Calculated properties

Within DFT-LDA, gold(III) bromide (P2₁/c, no. 14) (remark: doubtful) is found to have a hole eff. mass (directional harmonic avg.) of 2.563 m_0.
BaCa₄Te₃Se₂ (Cm, no. 8) (under biaxial strain of -1.2% in the (010) plane) was studied in GGA-PBEsol, where its hole eff. mass (directional harmonic avg.) equals 0.348 m_0, its energy relative to the unstrained structure equals 2.267 meV per atom and its ⟨σ_∥⟩ (tension positive) equals -1.001 GPa.
Within SCAN, KBrF₂ (R3̄m, no. 166) is found to have a hole eff. mass (directional harmonic avg.) of 2.118 m_0.
Within HSE06+D3, C₇H₆P₂ (P2₁, no. 4) (remark: doubtful) is found to have a hole eff. mass (directional harmonic avg.) of 3.333 m_0.
ZnTiBr₆ (Fm3̄m, no. 225) was studied in GGA-PBEsol (remark: doubtful), where its hole eff. mass (directional harmonic avg.) equals 0.981 m_0.
LaZrNbO6 (P-31c) (on the lattice of LaTiNbO6) was studied in MS2, where its hole eff. mass (directional harmonic avg.) equals 0.962 m_0.
Within rVV10, C₁₆H₄Cl₄N₄ (P1̄, no. 2) (under biaxial strain of +0.5% in the (001) plane) (remark: doubtful) is found to have a hole eff. mass (directional harmonic avg.) of 1.263 m_0.
Within r²SCAN+D3(BJ), C₆H₄F₈N₂O₆ (P1̄, no. 2) (under biaxial strain of -0.8% in the (100) plane) (remark: doubtful) is found to have a hole eff. mass (directional harmonic avg.) of 5.393 m_0.
Sr₄SeTe₃ (Cmmm, no. 65) (under uniaxial strain of -1.2% in the [100] direction) was studied in PBEsol+D3, where its hole eff. mass (directional harmonic avg.) equals 0.357 m_0.
Within GLLB-SC, Ga₄P₃F₃ (Cm, no. 8) (remark: doubtful: the cells may differ in a second way, such as a distortion that only some of them made, so their differences needn't come from the stated change) is found to have a hole eff. mass (directional harmonic avg.) of 0.333 m_0.
Mo₂O₂ICl₇ (P1, no. 1) (at p = 1 GPa) was studied in r²SCAN+rVV10 (remark: doubtful), where its hole eff. mass (directional harmonic avg.) equals 3.345 m_0.
Zn₄Te₂SSe (Cm, no. 8) was studied in r2SCAN meta-GGA, where its hole eff. mass (directional harmonic avg.) equals 0.333 m_0.